DFT-PBEsol gives the band of the symmetric Ge-H stretch of GeH2 bonded to two Ge (one mode per cell) at the reacting site after the step Ge2H6(g) → Ge2H5* + H* (at the two atoms of one dimer (bare Si and bare Ge)) on Si(001)-2×1 with all other surface sites capped by H (cell area 2.4 nm²) (remark: the product may have lower forms) a harmonic frequency of 2044 cm-1. DFT (r2SCAN) gives a Ga atom (bonded to 4 O; 3.26 Å from the defect) at an O vacancy (charge 0; the missing O was bonded to 2 In, 1 Ga and 1 Zn; nearest metals In at 1.7 Å, In at 1.9 Å, Zn at 2.6 Å, Ga at 3.2 Å and Ga at 3.3 Å) in amorphous In-Ga-Zn oxide (In:Ga:Zn = 5:1:3) (remark: such values missed their lab check; a learned potential made the glass) a gallium-71 quadrupolar coupling C_Q of 21.0 MHz and an EFG tensor asymmetry of 0.75. r2SCAN+rVV10 predicts that a freestanding ZrO2 membrane with (111) faces and 6 cation layers, derived from the polar oIII polymorph (Pca2_1) (polarization ∥ c, OH⁻ on +P and H⁺ on −P, 1 of each per 46 Å² cell, with 2 La_Zr and 1 O vacancy, dopants placed mid-slab) (remark: not checked against measurements; the doped film is only metastable; sensitive to the arrangement of H; the k-mesh can miss a band edge) has an ionization energy (IE) of the surface toward which the polarization points of 6.53 eV, an ionisation potential at the negatively polarised face of 5.78 eV, an electron affinity (positive polarization face) of 2.90 eV, an EA of the negatively polarized surface of 2.15 eV and a calculated Eg (counting any surface states) of 3.63 eV. a mean-field microkinetic model on RPBE//rev-vdW-DF2 (worse than guessing on published processes) predicts that Ru-on-Ru(10-15) thermal ALD (Ru(PhEt)(chd) → O2) (doses: 10 Pa for 2 s then 100 Pa for 10 s, with 5 s purges, PhEt: ethylbenzene, chd: 1,3-cyclohexadiene) (remark: this model missed its lab check; every site acts as a step edge in the model; the precursor already loosens a ligand as it lands; the model has no sink for the precursor's carbon, so any that stays limits growth; saturation is unsure, as dense layers rebuild the surface; self-limited growth) has a net GPC (Ru, 200 °C) of 2.8 atoms/nm². HSE06 ΔSCF on r2SCAN+rVV10 geometries predicts that a Si atom (in C3H9O4Si; bonded to 2 O and C, and to O of the surface) of the adsorbed product of the step O-SiHMe(OEt)* + O3 → O-SiMe(OEt)(OOOH)* (earlier: SiHMe(OEt)2 binds at O-H and loses OEt as EtOH) on α-cristobalite SiO2(101) with 4.9 single silanols per nm² (coverage 0.61 per nm²) (remark: its lab check passed, but had no case like this; the product may have lower forms) has an EB(Si 2p3/2) (adsorbate-free surface E_vac = 0, calibrated to one experimental line) of 108.22 eV and a Si 2p3/2 binding energy shift relative to the substrate peak of -0.47 eV. r2SCAN + T-matrix predicts that the point defect Cu_i in alpha-gallium oxide (#167) (in the q = +1 charge state) (remark: not checked against measurements; the defect's scattering is probably a little low; a charged defect's resonance can depend on the cell's size; rough, as an atom is too loosely held to be harmonic) has a frequency of the lowest phonon-scattering resonance, sharp or broad, determined from scattering phase shifts of 1.2 THz. r2SCAN+rVV10 gives the band of the O-H stretch of weakly hydrogen-bonded OH bonded to Ga (one mode per cell) at the reacting site before the step O-H* + HfCl4 → O-HfCl3* + HCl on amorphous InGaZnO4 slab bearing 6.9 OH per square nanometer of surface (cell area 1.2 nm²) (remark: such values missed their lab check in r2SCAN+rVV10; one small patch, and a learned potential made the glass) a harmonic frequency of 3688 cm-1 and a harmonic wavenumber ν̃ of the deuterated analogue (D instead of H) of 2685 cm-1. r2SCAN + one-dimensional multiphonon theory with HSE06 coupling gives a nearest-neighbor Ti_Si–Vac_N pair in beta-silicon nitride (N sublattice position coordinated by 3 Si atoms, mean separation 1.74 Å, total spin magnetization 0 μB (charge state -1), 1 μB (charge state -2), metastable state of the -1 defect) (remark: other routes probably dominate; such values missed their lab check badly, and real capture can be far faster) a direct NMP electron capture cross section, 300 K, charge state -1 of 2.1e-21 cm². PBEsol on HSE06 geometries gives interstitial Pt in alpha-Al2O3 (R-3c) (charge -1, spin 1/2, about C1 symmetry, nucleus: Al with 5 O at 1.79 to 2.07 Å, 2.31 Å from the atom with the most spin) (remark: this charge is never the stable one) an e²qQ/h of ²⁷Al of -11.2 MHz and a net spin within the atom's Voronoi cell of 0.039 electrons. DFT (r2SCAN) gives Co_i in amorphous Al3O3N (charge state +1, averaged over cells) (remark: not checked against measurements; a learned potential made the glass; a lower path may be missing) a barrier for 10 Å migration out of its deepest site of 2.28 eV. DFT-PBEsol gives S on O's site next to a vacancy of O in wurtzite BeO (P63mc) (in the lowest form on its migration path) (remark: a rival form or path lies close; not checked against measurements) an algebraically smallest eigenvalue of Pij, the elastic dipole tensor, in the +2 charge state with EF at the valence-band edge (positive if the crystal expands) of 19.1 eV, a second-largest principal value of the elastic dipole tensor Pij at q = +2 with the Fermi level at the valence band edge (positive sign for expansion) of 20.9 eV and a highest principal component of the elastic dipole tensor, P_max (charge state +2, Fermi level at the valence band maximum, positive for expansion of the host) of 30.5 eV. rev-vdW-DF2//r2SCAN+rVV10 predicts that O3 adsorbed on bare tetragonal SrTiO3(001), SrO-ended (coverage 0.83 per nm², reacted: split into O (on O and Sr) and O2 (on Sr), 1 O-O bond opened) (remark: the real surface's reconstruction is left out; other products may be lower) has an adsorption energy of the reacted state relative to the gas-phase molecule (negative if exothermic) of -1.89 eV. r2SCAN on r2SCAN+rVV10 geometries gives an F atom (in C4F6; bonded to C, and to Ti of the surface; F-C 1.32 Å, F-surface Ti 2.55 Å) of reacted hexafluorobutadiene (rearranged) on bare anatase TiO2(101) (coverage 0.86 per nm²) (remark: other products may be lower) a ground-state Bader charge of F of -0.68 e, a q_Bader(F) with the core hole (hole charge included) of 0.04 e and a Bader electrons gained by the adsorbate upon core-hole creation (overestimates the charge transfer) of 0.08. HSE06 ΔSCF on r2SCAN geometries predicts that the nearest metal to an H on metal at an O vacancy holding one H (charge -1; with two electrons trapped on metals) in a-InGaZnO (In:Ga:Zn = 3:1:1) (remark: not checked against measurements; a learned potential made the glass; most sites may ionize in a larger cell; some sites include a lasting rearrangement of the glass; most sites are probably less stable than at charge +1) has a Ga 2p binding energy shift scatter (1σ, 5 sites where the selected atom is Ga) of 0.27 eV and an In 3d binding energy shift scatter (1σ, 11 sites where the selected atom is In) of 0.19 eV. PW6B95-D3(BJ)//ωB97X-D3(BJ) gives the reactant complex of the gas-phase insertion Ti(CH3)Cl3 + SiCl2 → Ti(SiCl3)(CH3)Cl2 (singlet) (remark: not checked against measurements) an enthalpy relative to the separated reactants at 298 K of -41.1 kJ mol⁻¹. transition-state theory on r2SCAN+rVV10 predicts that the ligand transfer O* + SO2Cl2 → O-SO2Cl* + Cl*, which hands Cl to a top Y atom (originally bonded to 5 O) on bare bixbyite Y2O3(111) (1.94 nm² cell) (remark: not checked against measurements; a barrierless path may exist; a higher saddle may lie on the way; the saddle covers only a later part of the step) has a lg(k/s⁻¹) at 150 °C, reactant already adsorbed of 9.5, a lg(k/s⁻¹) at 250 °C, reactant already adsorbed of 10.2 and a lg(k/s⁻¹) at 350 °C, reactant already adsorbed of 10.6.